With r2SCAN, we obtain for Ce₂PaS₆ in #71 a DOS(E_F) of 0.65 per eV per atom.
With r2SCAN, we obtain for Na2PbPuS4 in P2/m a hole effective mass at 5° from the normal to the ab plane of 0.47 m₀, a m*_h,b of 2.1 m₀ and an effective hole mass along a direction 5° from the a axis of 4.5 m₀.
Calculations on ordered CdTe₀.₅S₀.₅ in #115 with r2SCAN+rVV10 yield an elastic shear modulus of 14.1 GPa, a Young modulus of 38.8 GPa, a Poisson ratio (ν) of 0.37, a density of 5.40 g/cm3, a bulk modulus B of 51.1 GPa and a universal anisotropy factor A_U of 0.99.
With r2SCAN+rVV10, we obtain for CoSb2Se4 in C2/m a magnitude of the spin contribution to the cobalt magnetic moment in the presence of SOC of 2.38 Bohr magnetons.
Calculations on MnIrPdAl in I-4m2 with r2SCAN yield a L* of 81, an a* (CIELAB colour) of 0.00, a CIELAB b* (+ yellow, − blue) of 2 and a chroma (C*_ab) of 2.
With r2SCAN, we obtain for K₂Al₂O(PO₄)₂ in #2 a formation energy of -2.77 eV per atom.
Calculations on Y4ZnBi in F-43m with r2SCAN yield a mean atoms-in-molecules (AIM) basin volume for Y of 22.5 Å3, a mean atoms-in-molecules (AIM) basin volume for Zn of 36.9 Å3 and a mean atoms-in-molecules (AIM) basin volume for Bi of 42.8 Å3.
With r2SCAN+U, we obtain for VPO4·2H2O in P21/c a shortest H–O bond length of 0.98 Å, a shortest P–O bond length of 1.54 Å and a shortest V–O bond length of 1.97 Å.
With r2SCAN, we obtain for Sc₂MgBi in #123 a computed E_gap of 0.00 eV.
With r2SCAN, we obtain for La₄AgN in #59 a mean atomic volume of 31.3 Å³ per atom.
Calculations on Cs₂SbCl₆ in #141 with r2SCAN+rVV10 yield a V_zz at the Cs nucleus of -2.09 ×10²¹ V/m², a η of the EFG at Cs of 0.20, a size of the Cs NMR quadrupolar coupling C_Q of 0.173 MHz and a frequency of the uppermost Cs NQR line of 0.037 MHz.
With r2SCAN, we obtain for CaY₂CuAu₂In₃ in #38 a reflectivity for light of wavelength 450 nm of 48 %, a reflectivity for light of wavelength 550 nm of 57 %, a reflectivity for light of wavelength 633 nm of 64 % and a reflectivity for light of wavelength 650 nm of 64 %.
With r2SCAN, we obtain for Mo₄GaSiC₂ in #187 a volume-specific absorption cross-section σ_abs/V of a small sphere in H₂O (400–700 nm) of 14 μm²/μm³ and a volume-specific absorption cross-section σ_abs/V of a small sphere in H₂O (700–1350 nm) of 4.6 μm²/μm³.
Calculations on CsAgPdCl₆ in #149 with r2SCAN+rVV10 yield a formation energy of -1.01 eV per atom.
Calculations on ordered Cd₀.₂₅Zn₀.₇₅Te in #215 with r2SCAN+rVV10 yield an energy offset between the first and second valence bands of 0.00 eV.
With r2SCAN, we obtain for Pd₈Al₂Te in #12 a C11 of 130 GPa, a C12 of 119 GPa, a C13 of 117 GPa, a C22 of 201 GPa, a C23 of 148 GPa and a C33 of 191 GPa.